Formula; Symmetry; System; Theory; Remark; Result; measured
(110)-oriented Mo4W5Nb surface; P4/mmm; 4.5 Å thick film; HISS; doubtful: it includes the strain energy of another functional's geometry; surface energy 3.56 J/m2; -
SnGeSTe; Pm; sheet, 1 layer; r²SCAN+rVV10; -; cleavage energy 0.56 J/m2; -
Sc2AgAl2; P4/mbm; Au substituting for Ag, 1 in 6; r2SCAN; -; density of states within about 0.4 eV of the Fermi level 0.644 states/eV per atom; -
GaPt2Ti; Pmmn; neutral antisite Ti on the Pt sublattice, 32-atom simulation cell; optPBE-vdW; -; density of states within about 0.4 eV of the Fermi level 0.642 states/eV per atom; -
(11-20)-oriented AlFeMnMoV surface; R3m; 8.1 Å thick film; r2SCAN; -; work function 4.83 eV; -
(100)-oriented WVTi surface; P4/nmm; 10.8 Å thick film; LDA; -; work function 4.07 eV; -
MnFeS3; P21/m; -; HSE06; -; "density of states within about 0.2 eV of the Fermi level 0.245 states/eV per atom; spin polarisation near the Fermi level 73.45 %; largest spin moment on one atom 3.531 μB"; -
BaRuP; P4/nmm; -; PET-MAD-S 1.6 (machine-learned potential); -; lowest optical phonon at the zone centre (negative if imaginary) 61.08 cm⁻¹; -
SrLaSi3; Cmcm; -; HSE06; -; density of states within about 0.4 eV of the Fermi level 0.443 states/eV per atom; -
G-phase Al16Ni7Ti6; -; neutral Al vacancy defect (12-fold site), 29-atom simulation cell; PBEsol; -; density of states within about 0.4 eV of the Fermi level 0.469 states/eV per atom; -
(010)-oriented ferrous pyrophosphate surface; C2/m; 8.0 Å thick film; PBEsol; doubtful: the cells may differ in a second way, such as a distortion that only some of them made, so their differences needn't come from the stated change; surface energy 0.32 J/m2; -
PtPd3; I4/mmm; neutral C interstitial, 32-atom cell, Pd-rich; PBEsol; -; defect formation energy 0.76 eV; -
PtNb; -; (100)-oriented slab, thickness of about 9 Å, with substitution of the outermost Nb by V; PBEsol; -; work function 4.73 eV; -
Pd3Ni2CoTi6; Cmmm; -; r²SCAN+rVV10; doubtful: the cell and its end members may not have kept one structure; energy of mixing from Ti2CoPd and Ti2NiPd in the P4/mmm structure 2.703 meV/atom; -
niobium ditelluride; P63/mmc; -; r²SCAN+D3(BJ); -; "lattice constant a 3.693 Å; lattice constant c 26.94 Å; density 7.266 g/cm³; mean distance to the nearest neighbour 2.795 Å; mean spacing of the layers 6.735 Å"; NbTe2 (hexagonal): density = 7.6 g/cm³ (298 K)
D022 Pd3Nb; -; Zn replacing Nb, 1 out of 9; HSE12s; -; density of states within about 0.4 eV of the Fermi level 0.355 states/eV per atom; -
PtSSe; P-3m1; sheet, 2 layers; optB88-vdW; -; ionization energy 5.98 eV; -
(110)-oriented Cu4AgCo surface; P4mm; 7.3 Å thick film; HISS; -; "density of states within about 0.2 eV of the Fermi level 0.286 states/eV per atom; largest spin moment on one atom 2.306 μB"; -
TiHf6N7; I4/mmm; Zr replacing Hf (site 1 of 3), x_Zr = 16.7%; PBEsol; -; density of states within about 0.4 eV of the Fermi level 0.329 states/eV per atom; -
Pt2SnO6; -; ultrathin sheet; LDA; -; ionization energy 7.27 eV; -
(100)-oriented ordered Hg0.5Zn0.5S surface; Pna21; 10.2 Å thick film; HSE06; -; surface energy 0.28 J/m2; -
SnVWMoS8; Cm; -; LDA; -; "density of states within about 0.4 eV of the Fermi level 0.324 states/eV per atom; spin polarisation near the Fermi level 10.77 %; largest spin moment on one atom 0.699 μB"; -
magnesium oxide; Ibam; S replacing O (site 1 of 3), 1 out of 24; DD-RSH-CAM; -; "calculated widest gap near the Fermi level 6.341 eV; calculated gap between filled and empty levels 6.341 eV"; undoped MgO (magnesia, Fm-3m): band gap = 7.8 eV
In3Ga3SeTe5; Cm; Al substituting for Ga (site 2 of 3), 1 in 9; r²SCAN+D3(BJ); -; substitution energy -0.20 eV; -